DFT results

formula, symmetry, case, method, remark, result
Sc3CoAl3Sn2, No. 157, "point defect Sn_{Sc}^×, 27 atoms/cell", BEEF-vdW, -, density of states N(E) averaged over approximately E_F ± 0.4 eV 0.465 states/eV per atom
CsCdBr3, P63/mmc, "neutral Cd vacancy, 30-atom cell, from the pure elements", GGA-PBEsol, doubtful, formation enthalpy 4.19 eV
Ti3Ir2In3, P-62m, -, GGA-PBEsol, -, atomic volume 17.3 Å³/atom
(11-20) KNaGe2As2 surface, No. 156, 5.7 Å thick film, HSE, -, IP 3.65 eV
(100) Hg3STe2 surface, No. 44, 11.2 Å thick film, r²SCAN, -, E_vac − E_CBM 4.57 eV
VCrMnSi, No. 216, -, r²SCAN, doubtful, heat of formation -0.36 eV per atom
(101) Ti4PtZn surface, No. 123, 8.9 Å thick film, rMS-RPBEl, -, work function 2.99 eV
Cu2Al3, P-3m1, "(11-20) surface, 4.1 Å film", HISS, -, density of states N(E) averaged over approximately E_F ± 0.2 eV 0.260 states/eV per atom
Ba4Ag2N, No. 11, -, r²SCAN, -, atomic volume 40.1 Å³/atom
Ta2Si, No. 140, "point defect Bi_{Si}, 1 in every 8 substituted", r²SCAN+SOC, -, density of states N(E) averaged over approximately E_F ± 0.4 eV 0.521 states/eV per atom
Hf4Zr3C3N4, Cm, -, r²SCAN, -, length of lattice vector a 5.641 Å; b 3.257 Å; unit-cell parameter c 18.70 Å
MgLa2, No. 123, -, r²SCAN, -, length of lattice vector a 3.918 Å; unit-cell parameter c 13.13 Å; theoretical density 4.977 g/cm^3; average nearest-neighbor distance ⟨d_NN⟩ 3.480 Å; minimum atomic pair distance r_min 3.424 Å
(010) BaV2O6 surface, No. 14, 7.9 Å thick film, HSE, -, calculated E_g^dir 4.001 eV
MgPt5P, No. 123, "point defect Sb_{P}, 1 in every 4 substituted", HISS, -, density of states N(E) averaged over approximately E_F ± 0.4 eV 0.288 states/eV per atom
Sc2PTe2, No. 166, "freestanding sheet, 1L", vdW-DF-C09, doubtful: it includes the strain energy of another functional's geometry, heat of formation -1.14 eV per atom
TiVCl6, No. 12, "point defect Zr_{V}, 1 in every 4 substituted", vdW-DF-cx, doubtful: it includes the strain energy of another functional's geometry, substitutional energy -2.22 eV